First-principles data

Formula	Space group	Functional	Volume [Å³ per atom]
SrCa3Zn8	R3m	r2SCAN meta-GGA	20.3
Ge<sub>2</sub>IrKPt	I-4m2, no. 119	r2SCAN meta-GGA	22.3